Calculated properties

DFT (PBEsol) gives Ti₂TaVSi₈ in C222, #21 an avg. distance from Ta to its 10 NNs of 2.677 Å.
DFT (PBEsol) gives ordered TiTa₀.₅Nb₀.₅Si₄ in C222, #21 an avg. distance from Ta to its 10 NNs of 2.683 Å.